DFT results

10^20.3 cm⁻³ Ga-doped germanium grown at a temperature of 700 °C by r2SCAN (remark: in holes, at the solubility limit) → log10 of the doping limit per cm³ 20.82